Computed values

Task: estimate the r2SCAN+rVV10 on rescaled rev-vdW-DF2 geometries result for Ni/Si-terminated NiSi(010) with F in a subsurface interstitial position (axes b < a < c, the most weakly bound atom of an adsorbed layer of 5.2 F atoms/nm² (3 per cell), with the others left on the surface, most stable site up to 2.15 Å deep) (remark: the same calculation in rev-vdW-DF2 missed its lab check on pure metals; a host atom moved far off its site; metastable, as a structure with a displaced host atom lies lower).
Answer: energy relative to F on the surface 4.00 eV

Q: What does BEEF-vdW on rescaled rev-vdW-DF2 geometries give for Si/Ti-terminated Ti5Si3(0001) with F in a subsurface interstitial position (the most weakly bound atom of an adsorbed layer of 4.2 F atoms/nm² (2 per cell), with the others left on the surface, most stable site 2.15 to 4.3 Å deep) (remark: the same calculation in rev-vdW-DF2 missed its lab check on pure metals)?
A: The energy relative to F on the surface is 0.21 eV.

Task: estimate the r2SCAN+rVV10 on rescaled rev-vdW-DF2 geometries result for F at a subsurface interstitial site of the Si-terminated hexagonal-phase MoSi2(10-11) surface (the most weakly bound atom of an adsorbed layer of 9.8 F atoms/nm² (7 per cell), with the others left on the surface, most stable site up to 2.15 Å deep) (remark: the same calculation in rev-vdW-DF2 missed its lab check on pure metals; a whole plane shifted sideways, so it may depend on the slab's size; reference state: metastable, as a structure with a displaced host atom lies lower).
Answer: energy relative to F on the surface 4.18 eV